Within r2SCAN+SOC, the (0001) surface of La2Pd6B [R-3m] (20.5 Å film) (remark: doubtful: it includes the strain energy of another functional's geometry) is found to have a surface energy of 0.94 J/m2.
The (0 0 1) face of AgIn4 [I4/m] (7.3 Å slab) was studied in PBEsol (remark: doubtful: the cell's symmetry or starting geometry may have kept it from a lower structure), where its surface energy equals 0.38 J/m2.
The (11-20) face of Co2PtTe6 [P-31m] (6.7 Å slab) was studied in r2SCAN, where its surface energy equals 0.69 J/m2.
The (1 1 0) face of NaCl-type NpTe (10.8 Å slab) was studied in PBEsol, where its surface energy equals 1.04 J/m2.